- GaSe in P6₃/mmc, atoms initially in the NiAs-type arrangement: PBEsol+D3(BJ) (remark: doubtful: it includes the strain energy of another functional's geometry) formation energy per atom -0.41 eV atom⁻¹; vs expt.: GaSe (phase not stated): formation enthalpy -146.4 kJ/mol (298 K)
- Lu₃ScB₈ in P6/mmm, (112̄0) biaxial strain, ε = -1%: r2SCAN+SOC volume 10.6 Å3/atom
- TiCo₃B in Pm3̄m: DFT-HSE06 volume 10.3 Å3/atom
- Cr₃Rh in Pm3̄m: DFT-PBEsol volume 11.9 Å3/atom
- ZrTi2CuCd2 in I4/mmm: HISS (remark: doubtful: it relaxed to a cell whose proportions differ from the given one's by over 8%) volume 18.9 Å3/atom
- Sb3AlNAs3 in Cm, -1.5% biaxial strain in the (001) plane: DFT (LDA) strain energy 2.707 meV atom⁻¹, average in-plane stress (σ_xx + σ_yy)/2 (tensile > 0) -1.270 GPa
- Pb₂CdSSe₂ in P3̄m1: DFT-r2SCAN (remark: without LO-TO splitting) highest Γ-point phonon frequency 214 cm-1
- PbCd₂Te₃ in Imm2: DFT-HSE06 theoretical electronic band gap 1.83 eV
- ordered Sc₀.₂₅Al₀.₇₅N in P3m1, (0001) biaxial strain, ε = -1%: DFT-PBEsol volume 11.2 Å3/atom
- TlScF₆ in R3̄: HSE06+BSE binding energy of the first direct exciton 2.071 eV, excitation energy of the lowest-lying bright excitonic state 4.479 eV, n_BSE(589 nm) 1.621
- ScTiP2 in R-3m, at 5 GPa: DFT-HSE06 average DOS within approximately ±0.2 eV of the Fermi level 0.402 states/eV per atom, avg. Fermi velocity v_F 5.642 10⁵ m/s
- Sn₆Se₂Te₃S in C2: DFT-PBEsol formation energy per atom -0.35 eV atom⁻¹